DFT results

Mg6CrWN8 in Cm | TPSS | calculated bandgap energy 1.68 eV
CaGdLi2Pb2 in C2/m | HSE12s | calculated bandgap energy 0.00 eV